r2SCAN+rVV10//rev-vdW-DF2 predicts that O2 on Si-terminated Mo5Si3(110) (remark: the same calculation in rev-vdW-DF2 missed its lab check on binding energies; some starts fell apart, so it may be short-lived) has a ΔG_ads (harmonic approximation, 200 °C, 10 Pa) of -1.55 eV, a ΔG_ads (harmonic approximation, 300 °C, 10 Pa) of -1.31 eV and a ΔG_ads (harmonic approximation, 400 °C, 10 Pa) of -1.06 eV.
ωB97X-D3(BJ) gives gaseous SiH(NMe2)2⁺ (singlet, cation of: bis(dimethylamido)hydridosilicon) a Hirshfeld charge q(Si) of 0.63 e, a Hirshfeld charge on the terminal H atom bonded to the central Si of 0.00 e and a Hirshfeld group charge per coordinated dimethylamide of 0.18 e.
CCSD(T)//ωB97X-D3(BJ) gives the gas-phase dissociative ionization e⁻ + PO2 → PO⁺ + O + 2 e⁻ (remark: not checked against measurements) a thermochemical onset at 0 K of 13.46 eV.
r2SCAN + SOC + Boltzmann transport predicts that ScRh3 (Pm-3m) (remark: the same calculation in r2SCAN missed its lab check) has an electron mean free path λ at 295 K, from the ρλ product and the phonon-limited resistivity of 4.96 nm and a current-weighted electron mean free path at 295 K of 6.33 nm.
RPA@PBEsol//r2SCAN+rVV10 gives RuCp2 adsorbed on hydroxylated monoclinic HfO2(-111), with 2.3 terminal OH, 2.3 bridging OH and 2.3 H2O per nm² (coverage 0.76 per nm², intact) (remark: not checked against measurements) an adsorption energy E_ads (negative = exothermic) of -0.53 eV.
ωB97M-V//ωB97X-D3(BJ) predicts that the ionizing electron–molecule collision e + Cu(C2H4) → C2H4 + Cu⁺ + 2e in the gas phase (remark: not checked against measurements) has a thermochemical onset at 0 K of 7.92 eV.
RPBE//rev-vdW-DF2 gives the reaction cyclo[CH2CH2CH2CH2CHCH]* → cyclo[CH2CH2CH2CHCHCH]* + H* on Al-terminated γ-TiAl(110) a transition-state energy relative to the gas-phase reactant of 1.59 eV.
r²SCAN gives a boron atom occupying a silicon lattice site in fluorite-type CoSi2 (remark: not checked against measurements) a relaxation volume of -5.4 Å3, a rate of change of formation energy with (001) in-plane biaxial tensile strain of 53 meV/% and a dE_f/dε (uniaxial stress ∥ [100], tensile ε > 0) of 17 meV/%.
r²SCAN predicts that a Ga atom (bonded to 5 O at 1.82 to 2.10 Å) in amorphous In-Ga-O with In:Ga = 3:1 (defect-free, quenched sample 4) (remark: such values missed their lab check; a learned potential made the glass) has a ⁷¹Ga QCC (C_Q) of 16.0 MHz and a quadrupolar asymmetry parameter η_Q of 0.80.
r2SCAN + Boltzmann transport with a constant mean free path gives L10 NiZn (r2SCAN structure) (remark: this method missed its lab check; the bands' parts of the mean Hall coefficient nearly cancel, so unequal scattering could change even its sign; so anisotropic that a polycrystal's value can lie far from the mean) an ordinary Hall effect (OHE) coefficient in a weak a-axis magnetic field at 295 K (negative for electrons) of -0.283 ×10⁻¹⁰ m³/C, a low-field ordinary Hall coefficient R_H at 295 K for B ∥ c of 1.09 ×10⁻¹⁰ m³/C and an ordinary R_H at 295 K (low-field limit, directional average, negative if electron-like) of 0.175 ×10⁻¹⁰ m³/C.
rev-vdW-DF2 gives the dissociation step *CH2NH2 → *CH2 + *NH2 on the (111) facet of NiSi terminated by both Ni and Si (remark: this method missed its lab check) an energy barrier for the surface reaction from the adsorbed initial state of 1.12 eV.
HSE06 gives interstitial H in amorphous In-Zn oxide (In:Zn = 1:1) (mean over 3 sites with 1 In around the site) (remark: a learned potential made the glass; not checked against measurements; in r2SCAN it would probably ionise first at some sites; a larger cell would probably lower r2SCAN's barrier at some sites) a minimum one-step diffusion barrier for H hopping between metal neighbors in the -1 charge state of 0.88 eV.